Computed values

r²SCAN+rVV10 gives Ta3Nb2VN6 (space group No. 174) (remark: doubtful: it includes the strain energy of another functional's geometry) an energy of mixing from TaNbN2 and TaVN2 in the P-6 structure of 15.96 meV/atom.